Simulation summary

| compound | symmetry | case | theory | remark | result | experiment |
|---|---|---|---|---|---|---|
| LaBiI₂F | P3̄m1, no. 164 | - | DFT (r2SCAN) | - | mean atomic volume 35 Å³ per atom | - |
| CaAs3 | P-1 | - | DFT (r2SCAN) | - | frequency of the highest optical mode at q = 0 neglecting LO–TO splitting 257 cm-1; lowest optic-mode frequency ω_opt,min 43 cm-1; Ca vibrational wavenumber (in phase with its own images) 155 cm-1 | - |
| HfNbTe | P4/nmm, no. 129 | - | optB88-vdW | - | mean atomic volume 23 Å³ per atom | - |
| NaBaAu4 | P6/mmm | - | PBEsol with the coupling to phonons | - | Sommerfeld coefficient 4.64 mJ/(mol K²) | - |
| rhombohedral sodium niobate | R3c, no. 161 | - | r2SCAN, at 0 K, by one route | - | spontaneous electric polarisation (P_s) 57.2 μC/cm2 | NaNbO3 (Pbcm): spontaneous polarisation 11.7 μC/cm² |
| YThTe₄I | Amm2, no. 38 | - | r2SCAN+rVV10 | - | hyperbolic bandwidth 1.02 eV; chroma C* 3; CIELAB lightness 60; a* (CIE 1976 L*a*b*) -3; CIELAB b* -1; smallest principal plasma frequency ħω_p 0.10 eV | - |
| SrAg₂O₂ | I4₁/amd, no. 141 | - | DFT (r2SCAN) | - | mass per unit volume 6.68 g/cc; E_coh per atom 3.92 eV atom⁻¹ | - |
| Rb₂PtTe₂ | Immm, no. 71 | - | r2SCAN+rVV10 | without LO-TO splitting | top zone-centre optical mode 181 cm-1 | - |
| delafossite CuGaO2 | R-3m | gap: HSE06, wavelength: 589, thickness: 500 | DFT (r2SCAN) | - | calculated Kane energy E_P of the lowest direct interband transition 0.00 eV | - |
| RbBiF4 | P21 | - | rev-vdW-DF2 | - | magnetic moment per atom 0.0 μB/atom | - |
| CsBi(IO3)4 | Cc | - | r2SCAN+rVV10 | - | mean atomic volume 17 Å³ per atom | - |
| ordered Rb₁.₅Li₁.₅As | R3̄m, no. 166 | - | r2SCAN+rVV10 | - | magnetic moment per atom 0.0 μB/atom | - |
| LiBa₂Sb₃ | I4mm, no. 107 | - | r2SCAN+rVV10 | - | magnetic moment per atom 0.0 μB/atom | - |
| PbLa₂Mo₄O₁₆ | C2, no. 5 | - | DFT (r2SCAN) | - | mass per unit volume 5.41 g/cc; formation energy with respect to competing phases 7 meV per atom; E_coh per atom 5.95 eV atom⁻¹ | - |
| Lu4NH4 | P3m1 | - | r2SCAN+rVV10 | - | mass per unit volume 10.24 g/cc; formation energy with respect to competing phases 35 meV per atom; E_coh per atom 4.58 eV atom⁻¹; DOS at E_F 0.20 per eV per atom | - |
| CsZr2Te6 | Immm | - | r2SCAN+rVV10 | - | magnetic moment per atom 0.0 μB/atom | - |
| NaCaBiSe₃ | Cc, no. 9 | - | r2SCAN+rVV10 | - | mean atomic volume 26 Å³ per atom | - |
| rhombohedral LaAlO3 | R-3c | temperature: 300, grain: 20 | DFT (PBEsol) | - | maximum directional κ_lat at T = 300 K from the phonon BTE with PBEsol force constants 9.31 W/(m K); average lattice thermal conductivity of the isotopically pure crystal at 300 K (BTE, PBEsol) 8.01 W/(m K); relative contribution of four-phonon processes to the scattering of heat-carrying modes at 300 K, from the Boltzmann transport equation with the PBEsol functional 11 %; phonon mean free path at 50% cumulative lattice thermal conductivity at 300 K (BTE, PBEsol) 3.4 nm | - |
| PbGaI5 | P4/n | - | r2SCAN+rVV10 | - | mean atomic volume 42 Å³ per atom | - |
| CuZrN₂ | P6₃/mmc, no. 194 | - | DFT (r2SCAN) | - | mean atomic volume 14 Å³ per atom | - |
| NaB₂AsO₆ | R3̄, no. 148 | gap: HSE06, wavelength: 589, thickness: 500 | r2SCAN with independent particles and HSE06's gap, at long wavelengths | - | independent-particle refractive index in the long-wavelength limit 1.71; zero-frequency birefringence at the independent-particle level 0.107 | - |
| SrCu | P6₃/mmc, no. 194 | - | linear response in PBEsol | - | electron-phonon coupling constant λ 0.15 | - |
| BaMgSn3 | I4mm | - | DFT (r2SCAN) | - | formation energy per atom -0.4 eV atom⁻¹ | - |
| GeSiO4 | Cmmm | - | DFT (r2SCAN) | - | formation energy per atom -2.3 eV atom⁻¹ | - |